Simulation summary

Ti4C3N [Pm-3m, no. 221] (at T = 600 K) was studied in DFT (r2SCAN), where its phonon frequency at which cumulative κ_lat reaches 50% of the total equals 167 cm-1 and its phonon frequency at which cumulative κ_lat reaches 90% of the total equals 412 cm-1.
Within r2SCAN + SOC, hole carriers in brownmillerite Sr2In2O5 is found to have a S (300 K, doping 1e+18 cm⁻³) of 537 uV/K, a S (300 K, doping 1e+19 cm⁻³) of 338 uV/K, a S (300 K, doping 1e+20 cm⁻³) of 143 uV/K and a S (300 K, doping 1e+21 cm⁻³) of 19 uV/K.
Within HSE06 + SOC, electrons in the conduction band of Cd2ZnO3 [Imm2, no. 44] is found to have a S (900 K, doping 1e+18 cm⁻³) of -424 uV/K, a S (900 K, doping 1e+19 cm⁻³) of -233 uV/K and a S (900 K, doping 1e+20 cm⁻³) of -87 uV/K.
Cu3ScO6 [Cmmm, no. 65] (at T = 300 K) was studied in DFT (r2SCAN), where its median MFP of heat-carrying phonons equals 110 nm, its median vg of heat-carrying phonons equals 3.6 km s⁻¹ and its median lifetime of heat-carrying phonons equals 24 ps.